Computed values

compound & case & theory & remark & alloy formation energy referenced to the corresponding PbSe and PbTe sheets [meV per atom] \\
\hline
Pb$_4$TeSe$_3$ & two-dimensional (2D) nanosheet & GFN1-xTB (tight binding) & doubtful: the cell and its end members may not have kept one structure & 32.64 \\